{"compound": "ordered Sn₀.₅Ge₀.₅S₂", "space_group": "I4₁/a, tetragonal", "system": "two-dimensional crystal, 2-layer stack", "method": "r2SCAN", "theoretical smallest valence-to-conduction band gap at the same k-point [eV]": 1.901}
{"compound": "rutile titania", "method": "HSE06", "theoretical smallest valence-to-conduction band gap at the same k-point [eV]": 3.385, "lab value": "smallest direct gap 3.2 eV (rutile)"}
{"compound": "SnGe₂SeTe₂(0 1 0) surface", "space_group": "Cm, monoclinic", "system": "8.5-Å-thick slab", "method": "HSE06@PBE", "theoretical smallest valence-to-conduction band gap at the same k-point [eV]": 1.268}
{"compound": "BiAgAsI(11-20) surface", "space_group": "R3m, rhombohedral", "system": "10.4-Å-thick slab", "method": "HSE06+D3(BJ)", "remark": "doubtful: the cells may differ in a second way, such as a distortion that only some of them made, so their differences needn't come from the stated change", "theoretical smallest valence-to-conduction band gap at the same k-point [eV]": 1.476}